Computed values

monoclinic BaSrHfZrO6 [P2/m] was studied in SevenNet-l3i5 (machine-learned potential) (remark: doubtful: the cell and its end members may not have kept one structure), where its enthalpy of mixing ΔH_mix from the Cmmm end members BaSrZr2O6 and BaSrHf2O6 equals 0.869 meV per atom.